First-principles data

r2SCAN+U run on Cs2LiCu3F12 (R-3m) finished: highest magnetic moment on any atom = 1.21 μ_B, μ_0M_s = 0.00 T, energy by which FM order is favored over the best competing order = -70 meV per magnetic atom